DFT results

Fe2TbB2 (I4/mmm) by r2SCAN (remark: doubtful: it relaxed to a cell whose proportions differ from the given one's by over 8%) → DOS within ~0.2 eV of E_F 1.222 states/eV per atom, near-E_F spin polarization -70.03 %, largest local magnetic moment (spin contribution) 6.128 μ_B
Y5Zn (P4/mmm) by SCAN → DOS within ~0.2 eV of E_F 1.355 states/eV per atom
MgTi (P4/nmm) by rMS-RPBEl (remark: doubtful) → DOS within ~0.2 eV of E_F 0.594 states/eV per atom, mean Fermi velocity ⟨v_F⟩ 2.695 10⁵ m/s
Fe7Al2 (P-3m1), at 9 GPa by r2SCAN+rVV10 → DOS within ~0.2 eV of E_F 0.486 states/eV per atom, near-E_F spin polarization -32.49 %, largest local magnetic moment (spin contribution) 2.568 μ_B